DFT results

Compound; Space group; Theory; Formation enthalpy [eV/atom]
BaBi2O4; #166; r²SCAN+rVV10; -1.6
Mg3Rh4Ti; #166; DFT-r2SCAN; -0.7